Relaxed structures from a DFT study of MoBr4 adsorbed on Mo(110) precovered with 14.3 Al per nm²

They can include metastable forms and reference structures, such as a clean host or a free molecule. Learned potentials proposed many of the starting structures, and made any amorphous part.

A slab (Al16Br4Mo65, net moment 0.5 μB), relaxed in rev-vdW-DF2 with the first 32 atoms held:
85
Lattice="10.9074 0 0 -3.6358 10.2836 0 0 0 25" pbc="T T F"
Mo 0 0 6
Mo 2.727 0 6
Mo 5.454 0 6
Mo 8.181 0 6
Mo -0.909 2.571 6
Mo 1.818 2.571 6
Mo 4.545 2.571 6
Mo 7.272 2.571 6
Mo -1.818 5.142 6
Mo 0.909 5.142 6
Mo 3.636 5.142 6
Mo 6.363 5.142 6
Mo -2.727 7.713 6
Mo 0 7.713 6
Mo 2.727 7.713 6
Mo 5.454 7.713 6
Mo 0.909 1.285 8.226
Mo 3.636 1.285 8.226
Mo 6.363 1.285 8.226
Mo 9.089 1.285 8.226
Mo 0 3.856 8.226
Mo 2.727 3.856 8.226
Mo 5.454 3.856 8.226
Mo 8.181 3.856 8.226
Mo -0.909 6.427 8.226
Mo 1.818 6.427 8.226
Mo 4.545 6.427 8.226
Mo 7.272 6.427 8.226
Mo -1.818 8.998 8.226
Mo 0.909 8.998 8.226
Mo 3.636 8.998 8.226
Mo 6.363 8.998 8.226
Mo 10.9 0.004 10.434
Mo 1.812 2.577 10.434
Mo 7.254 2.585 10.45
Mo 9.974 2.588 10.425
Mo 0.916 5.15 10.449
Mo 9.07 5.154 10.45
Mo -0.905 10.281 10.44
Mo 4.539 10.274 10.449
Mo 4.537 2.573 10.452
Mo 3.637 5.138 10.479
Mo 6.364 5.141 10.471
Mo 0.016 7.712 10.462
Mo 2.729 7.711 10.49
Mo 5.457 7.713 10.479
Mo 8.176 7.719 10.451
Mo 1.824 10.268 10.462
Mo 0.879 1.307 12.606
Mo 3.616 1.258 12.629
Mo 6.344 1.27 12.613
Mo 9.065 1.313 12.603
Mo -0.034 3.87 12.603
Mo -0.902 6.45 12.613
Mo -1.798 9.026 12.629
Mo 2.701 3.83 12.685
Mo 5.434 3.839 12.736
Mo 8.151 3.878 12.695
Mo 4.571 6.409 12.659
Mo 7.282 6.451 12.735
Mo 0.942 8.975 12.715
Mo 6.379 9.031 12.686
Mo 1.85 6.402 12.756
Mo 3.67 8.976 12.756
Al 4.831 2.185 14.845
Al -0.648 2.386 14.82
Al 7.514 2.363 14.807
Al -1.54 4.983 14.807
Al -2.269 7.572 14.844
Al 2.115 2.177 14.851
Al 1.128 4.714 14.873
Al 3.861 4.798 14.879
Al 6.485 5.055 14.929
Al 0.353 7.304 14.899
Al 3.193 7.381 14.947
Al 5.852 7.614 14.877
Al -0.426 9.942 14.927
Al -3.165 10.136 14.851
Al 2.321 10.086 14.9
Al 5.021 10.22 14.874
Mo 4.832 6.224 16.874
Br 6.946 4.75 17.392
Br 2.712 7.708 17.376
Br 3.454 4.17 17.543
Br 6.28 8.23 17.541

A slab (Al16Br4Mo65, net moment 0.4 μB), relaxed in rev-vdW-DF2 with the first 32 atoms held:
85
Lattice="10.9074 0 0 -3.6358 10.2836 0 0 0 25" pbc="T T F"
Mo 0 0 6
Mo 2.727 0 6
Mo 5.454 0 6
Mo 8.181 0 6
Mo -0.909 2.571 6
Mo 1.818 2.571 6
Mo 4.545 2.571 6
Mo 7.272 2.571 6
Mo -1.818 5.142 6
Mo 0.909 5.142 6
Mo 3.636 5.142 6
Mo 6.363 5.142 6
Mo -2.727 7.713 6
Mo 0 7.713 6
Mo 2.727 7.713 6
Mo 5.454 7.713 6
Mo 0.909 1.285 8.226
Mo 3.636 1.285 8.226
Mo 6.363 1.285 8.226
Mo 9.089 1.285 8.226
Mo 0 3.856 8.226
Mo 2.727 3.856 8.226
Mo 5.454 3.856 8.226
Mo 8.181 3.856 8.226
Mo -0.909 6.427 8.226
Mo 1.818 6.427 8.226
Mo 4.545 6.427 8.226
Mo 7.272 6.427 8.226
Mo -1.818 8.998 8.226
Mo 0.909 8.998 8.226
Mo 3.636 8.998 8.226
Mo 6.363 8.998 8.226
Mo 2.706 0.01 10.448
Mo 0.904 5.144 10.437
Mo 3.637 5.134 10.444
Mo -0.019 7.734 10.426
Mo 2.721 7.719 10.434
Mo 5.441 7.715 10.446
Mo 8.164 7.726 10.45
Mo 5.457 0.013 10.457
Mo -0.907 2.573 10.476
Mo 1.817 2.576 10.457
Mo 4.559 2.572 10.467
Mo 7.27 2.573 10.485
Mo 6.372 5.128 10.462
Mo 9.088 5.132 10.45
Mo 4.543 10.28 10.476
Mo 7.271 10.28 10.46
Mo 3.642 1.308 12.624
Mo 9.097 1.263 12.632
Mo 4.521 6.392 12.626
Mo 7.254 6.416 12.61
Mo -0.926 6.456 12.604
Mo 1.789 6.455 12.599
Mo 0.873 9.016 12.613
Mo 0.92 1.305 12.724
Mo 5.484 3.838 12.709
Mo 0.032 3.891 12.689
Mo 2.747 3.875 12.662
Mo -1.848 9.013 12.686
Mo 3.608 8.976 12.696
Mo 6.348 8.977 12.719
Mo 6.383 1.262 12.754
Mo 8.217 3.833 12.767
Al -0.589 2.425 14.791
Al 3.038 7.316 14.85
Al 5.73 7.338 14.831
Al -2.459 7.479 14.804
Al 0.287 7.527 14.827
Al -0.624 10.101 14.827
Al 4.869 2.19 14.903
Al 2.209 2.387 14.867
Al 4.133 4.813 14.949
Al 1.394 5.028 14.86
Al 6.876 4.96 14.892
Al -1.302 5.066 14.876
Al 2.063 9.872 14.893
Al 4.819 9.957 14.856
Al -3.464 10.161 14.91
Al 7.686 2.257 14.96
Mo 9.469 1.053 16.831
Br 0.673 2.595 17.265
Br 7.727 2.934 17.411
Br 7.519 9.431 17.407
Br 3.9 9.73 17.457

A slab (Al16Br4Mo65), relaxed in rev-vdW-DF2 with the first 32 atoms held:
85
Lattice="10.9074 0 0 -3.6358 10.2836 0 0 0 25" pbc="T T F"
Mo 0 0 6
Mo 2.727 0 6
Mo 5.454 0 6
Mo 8.181 0 6
Mo -0.909 2.571 6
Mo 1.818 2.571 6
Mo 4.545 2.571 6
Mo 7.272 2.571 6
Mo -1.818 5.142 6
Mo 0.909 5.142 6
Mo 3.636 5.142 6
Mo 6.363 5.142 6
Mo -2.727 7.713 6
Mo 0 7.713 6
Mo 2.727 7.713 6
Mo 5.454 7.713 6
Mo 0.909 1.285 8.226
Mo 3.636 1.285 8.226
Mo 6.363 1.285 8.226
Mo 9.089 1.285 8.226
Mo 0 3.856 8.226
Mo 2.727 3.856 8.226
Mo 5.454 3.856 8.226
Mo 8.181 3.856 8.226
Mo -0.909 6.427 8.226
Mo 1.818 6.427 8.226
Mo 4.545 6.427 8.226
Mo 7.272 6.427 8.226
Mo -1.818 8.998 8.226
Mo 0.909 8.998 8.226
Mo 3.636 8.998 8.226
Mo 6.363 8.998 8.226
Mo 2.7 0.01 10.427
Mo 5.451 0.004 10.437
Mo 10.891 0.016 10.449
Mo 1.8 2.582 10.45
Mo 0.902 5.153 10.446
Mo -0.008 7.716 10.433
Mo 2.735 7.715 10.444
Mo 8.176 -0.001 10.458
Mo -0.906 2.573 10.46
Mo 4.553 2.576 10.45
Mo 7.271 2.568 10.477
Mo -1.815 5.144 10.476
Mo 3.652 5.138 10.462
Mo 6.36 5.143 10.485
Mo 5.457 7.699 10.467
Mo 8.17 7.705 10.457
Mo 3.602 1.291 12.604
Mo 2.732 3.877 12.611
Mo 8.205 3.857 12.632
Mo 1.844 6.462 12.625
Mo -1.847 9.026 12.615
Mo 0.873 9.016 12.599
Mo 6.344 8.986 12.625
Mo 6.341 1.243 12.689
Mo 0.885 1.309 12.684
Mo 9.075 1.269 12.724
Mo 0.016 3.876 12.718
Mo 4.572 6.405 12.707
Mo -0.898 6.462 12.697
Mo 3.625 8.973 12.663
Mo 5.488 3.83 12.767
Mo 7.3 6.417 12.754
Al 7.51 2.318 14.791
Al 2.123 2.396 14.805
Al 1.357 5.008 14.831
Al 0.476 7.551 14.847
Al -3.368 10.081 14.829
Al -0.638 10.075 14.829
Al 4.784 2.11 14.875
Al -0.741 2.451 14.911
Al 3.982 4.72 14.893
Al -1.413 4.994 14.854
Al 3.199 7.353 14.948
Al 5.914 7.531 14.9
Al -2.263 7.617 14.895
Al 2.086 9.865 14.861
Al 4.85 9.979 14.869
Al 6.799 4.858 14.959
Mo 8.517 3.589 16.817
Br 7.796 1.068 17.254
Br -0.024 2.662 17.407
Br 6.15 4.578 17.405
Br -1.564 5.976 17.431

A slab (Al16Br4Mo65, net moment 0.5 μB), relaxed in rev-vdW-DF2 with the first 32 atoms held:
85
Lattice="10.9074 0 0 -3.6358 10.2836 0 0 0 25" pbc="T T F"
Mo 0 0 6
Mo 2.727 0 6
Mo 5.454 0 6
Mo 8.181 0 6
Mo -0.909 2.571 6
Mo 1.818 2.571 6
Mo 4.545 2.571 6
Mo 7.272 2.571 6
Mo -1.818 5.142 6
Mo 0.909 5.142 6
Mo 3.636 5.142 6
Mo 6.363 5.142 6
Mo -2.727 7.713 6
Mo 0 7.713 6
Mo 2.727 7.713 6
Mo 5.454 7.713 6
Mo 0.909 1.285 8.226
Mo 3.636 1.285 8.226
Mo 6.363 1.285 8.226
Mo 9.089 1.285 8.226
Mo 0 3.856 8.226
Mo 2.727 3.856 8.226
Mo 5.454 3.856 8.226
Mo 8.181 3.856 8.226
Mo -0.909 6.427 8.226
Mo 1.818 6.427 8.226
Mo 4.545 6.427 8.226
Mo 7.272 6.427 8.226
Mo -1.818 8.998 8.226
Mo 0.909 8.998 8.226
Mo 3.636 8.998 8.226
Mo 6.363 8.998 8.226
Mo 2.734 0.009 10.449
Mo 10.888 0.012 10.448
Mo 0.913 5.139 10.441
Mo 6.357 5.132 10.449
Mo 9.082 5.146 10.434
Mo -0.006 7.719 10.434
Mo 5.436 7.727 10.448
Mo 8.157 7.73 10.425
Mo 8.182 -0.001 10.47
Mo 1.835 2.57 10.462
Mo 4.547 2.57 10.49
Mo 7.275 2.572 10.479
Mo 9.994 2.577 10.452
Mo 3.642 5.126 10.462
Mo 2.719 7.715 10.452
Mo 1.818 10.28 10.479
Mo 0.918 1.308 12.614
Mo 0.021 3.884 12.631
Mo -0.939 6.449 12.605
Mo 1.798 6.398 12.63
Mo 4.526 6.411 12.614
Mo 7.247 6.456 12.601
Mo -1.853 9.012 12.602
Mo 6.388 1.267 12.657
Mo 9.1 1.31 12.734
Mo 2.76 3.833 12.716
Mo 8.198 3.891 12.687
Mo 0.882 8.971 12.687
Mo 3.616 8.98 12.734
Mo 6.332 9.02 12.693
Mo 3.668 1.261 12.756
Mo 5.489 3.834 12.758
Al -0.455 2.427 14.844
Al 3.013 7.331 14.844
Al -2.464 7.528 14.819
Al 5.698 7.506 14.806
Al -3.36 10.123 14.807
Al 2.168 2.159 14.9
Al 7.662 2.467 14.872
Al 1.394 4.799 14.933
Al 4.143 4.949 14.9
Al -1.343 4.997 14.851
Al 6.845 5.081 14.873
Al 0.297 7.315 14.851
Al -0.691 9.852 14.873
Al 2.047 9.946 14.873
Al 4.67 10.195 14.924
Al 5.005 2.243 14.95
Mo 6.656 1.077 16.87
Br 4.561 2.588 17.384
Br 5.107 9.854 17.39
Br 8.161 3.052 17.522
Br 1.607 9.322 17.529

A slab (Al16Br4Mo65), relaxed in rev-vdW-DF2 with the first 32 atoms held:
85
Lattice="10.9074 0 0 -3.6358 10.2836 0 0 0 25" pbc="T T F"
Mo 0 0 6
Mo 2.727 0 6
Mo 5.454 0 6
Mo 8.181 0 6
Mo -0.909 2.571 6
Mo 1.818 2.571 6
Mo 4.545 2.571 6
Mo 7.272 2.571 6
Mo -1.818 5.142 6
Mo 0.909 5.142 6
Mo 3.636 5.142 6
Mo 6.363 5.142 6
Mo -2.727 7.713 6
Mo 0 7.713 6
Mo 2.727 7.713 6
Mo 5.454 7.713 6
Mo 0.909 1.285 8.226
Mo 3.636 1.285 8.226
Mo 6.363 1.285 8.226
Mo 9.089 1.285 8.226
Mo 0 3.856 8.226
Mo 2.727 3.856 8.226
Mo 5.454 3.856 8.226
Mo 8.181 3.856 8.226
Mo -0.909 6.427 8.226
Mo 1.818 6.427 8.226
Mo 4.545 6.427 8.226
Mo 7.272 6.427 8.226
Mo -1.818 8.998 8.226
Mo 0.909 8.998 8.226
Mo 3.636 8.998 8.226
Mo 6.363 8.998 8.226
Mo 1.818 2.571 10.449
Mo 9.995 2.574 10.445
Mo 0.905 5.144 10.445
Mo 9.077 5.151 10.438
Mo 5.454 7.712 10.431
Mo -0.001 0.013 10.457
Mo 5.441 0.009 10.461
Mo 8.182 0.01 10.465
Mo 4.554 2.568 10.466
Mo 7.267 2.57 10.463
Mo 3.624 5.138 10.457
Mo 6.349 5.148 10.453
Mo -0.001 7.718 10.463
Mo 2.718 7.708 10.465
Mo 8.17 7.723 10.453
Mo -0.904 10.276 10.465
Mo 3.636 1.286 12.636
Mo -0.016 3.869 12.613
Mo -0.946 6.42 12.65
Mo 7.245 6.446 12.616
Mo 3.64 8.995 12.566
Mo 0.929 1.302 12.67
Mo 9.111 1.325 12.705
Mo 2.718 3.832 12.67
Mo 5.457 3.848 12.669
Mo 8.175 3.894 12.651
Mo 1.788 6.395 12.704
Mo 4.543 6.413 12.696
Mo -1.81 8.999 12.669
Mo 6.376 9.005 12.694
Mo 6.387 1.276 12.751
Mo 0.926 8.979 12.751
Al 3.026 7.493 14.723
Al 4.849 10.076 14.718
Al 6.743 5.004 14.837
Al -2.469 7.4 14.837
Al 4.886 2.298 14.855
Al -0.463 2.406 14.881
Al 7.692 2.43 14.912
Al 1.216 4.781 14.883
Al -1.452 4.885 14.913
Al 3.989 4.866 14.874
Al 0.272 7.365 14.911
Al 5.654 7.572 14.876
Al -3.262 10.043 14.874
Al 2.211 10.004 14.949
Al -0.541 10.053 14.854
Al 2.228 2.283 14.957
Mo 3.887 8.827 16.759
Br 4.128 6.191 17.284
Br 6.458 9.467 17.281
Br 7.251 1.122 17.369
Br 1.368 8.24 17.377
